Computed values

Formula; Case; Theory; Remark; Mean reaction energy per molecule [eV]; Reaction energy of putting back the most weakly held molecule [eV]
aminated monoclinic HfO2(001), with 3.8 bridging NH2 and 3.8 bridging OH per nm²; full inhibitor layer of butanethiol (bound by BuSH + NH2* → C4H9S* + NH3), 1.06 nm² cell, 3.8 molecules per nm²; rev-vdW-DF2//r²SCAN+rVV10; "r2SCAN+rVV10 missed its lab check on layers' densities and losses; the slab has a lower form"; -0.35; -0.48
bare TiN(100) surface; full inhibitor layer of 1-octanethiol (bound by OctSH → C8H17S* + ½ H2), 1.78 nm² cell, 5.6 molecules per nm²; rev-vdW-DF2//r²SCAN+rVV10; "r2SCAN+rVV10 missed its lab check on layers' densities and losses; the layer may not be full"; -1.62; -1.54
a-Si3N4 with 4.3 NH2/nm² and 4.3 NH/nm²; full inhibitor layer of 1-octanethiol (bound by OctSH + NH2* → C8H17S* + NH3), 1.16 nm² cell, 3.4 molecules per nm²; optB88-vdW//r²SCAN+rVV10; "r2SCAN+rVV10 missed its lab check on layers' densities and losses; one patch of a glass that a learned potential made; the slab has a lower form; this layer may not form"; -0.75; -0.83
clean Ru(0001); full inhibitor layer of benzotriazole (bound by benzotriazole → C6H5N3*), 1.57 nm² cell, 1.9 molecules per nm²; r²SCAN+rVV10; this method missed its lab check on layers' densities and losses; -4.20; -3.48
bare W(110); full inhibitor layer of benzoic acid (bound by PhCOOH → C7H5O2* + ½ H2), 1.48 nm² cell, 2.0 molecules per nm²; optB88-vdW//r²SCAN+rVV10; r2SCAN+rVV10 missed its lab check on layers' densities and losses; -3.90; -4.06
amorphous SiO2 surface bearing 4.1 OH groups per nm²; full inhibitor layer of HCOOH (bound by HCOOH + OH* → CHO2* + H2O), 1.45 nm² cell, 4.1 molecules per nm²; r²SCAN+rVV10; "this method missed its lab check on layers' densities and losses; one patch of a glass that a learned potential made; the full layer is unfavourable at 200 °C and 100 Pa; the slab has a lower form"; 0.26; 0.37
amorphous Al2O3 with 7.2 OH per nm²; full inhibitor layer of isopropanol (bound by iPrOH + OH* → C3H7O* + H2O), 1.11 nm² cell, 3.6 molecules per nm²; optB88-vdW//r²SCAN+rVV10; "r2SCAN+rVV10 missed its lab check on layers' densities and losses; one patch of a glass that a learned potential made; the slab has a lower form"; -0.33; -0.26
clean Mo(110); full inhibitor layer of butanethiol (bound by BuSH → C4H9S* + ½ H2), 1.54 nm² cell, 5.9 molecules per nm²; RPBE//r²SCAN+rVV10; r2SCAN+rVV10 missed its lab check on layers' densities and losses; -1.13; -0.16
clean Cu(111); full inhibitor layer of imidazole (bound by imidazole → C3H3N2* + ½ H2), 1.48 nm² cell, 6.1 molecules per nm²; RPBE//r²SCAN+rVV10; r2SCAN+rVV10 missed its lab check on layers' densities and losses; 0.90; 1.72